Simulation summary

Q: What does DFT-PBEsol give for AlInSc₃N₅ [Cm, #8]?
A: The conduction-band effective mass is 0.45 m_0.

Task: estimate the DFT-PBE result for AlGaIn₂O₆ [Cm, #8] (ε_[010] = -0.8%, uniaxial).
Answer: conduction-band effective mass 0.23 m_0

Task: estimate the DFT-PBE result for zirconium titanate [P4̄m2, #115] (at p = 6 GPa) (remark: doubtful).
Answer: conduction-band effective mass 1.00 m_0

Task: estimate the DFT-r2SCAN result for Mg2CdCaSe4 [Cm] (on the lattice of Mg2CdCaS4).
Answer: conduction-band effective mass 0.22 m_0

Task: estimate the optB88-vdW result for Al₂GaIn₂Sb₅ [Cm, #8] (-4.5% (001) biaxial strain, out-of-plane dimension fixed).
Answer: conduction-band effective mass 0.15 m_0

Q: What does DFT-PBEsol give for Ge₂ZrHfO₆ [Pmm2, #25]?
A: The conduction-band effective mass is 0.56 m_0.

Task: estimate the DFT-PBEsol result for Zn₅MgO₆ [Cm, #8] (ε_[100] = -1%, uniaxial).
Answer: conduction-band effective mass 0.18 m_0

Q: What does DFT (LDA) give for MoWS₂Se₂ [P3m1, #156] ((0001) biaxial strain, ε = -1%)?
A: The conduction-band effective mass is 0.47 m_0.